Simulation summary

Crystal	Symmetry	System	Method	Result
RbCdInCl6(11-20) surface	P312, trigonal	10.0 Å film	PET-OMAD-S+D3(BJ) (machine-learned potential)	surface energy σ 0.31 J m⁻²
ZrCrB(001) surface	P4/nmm, tetragonal	6.7 Å film	DFT-LDA	D(E) averaged from about 0.2 eV below to about 0.2 eV above EF 0.858 states/eV per atom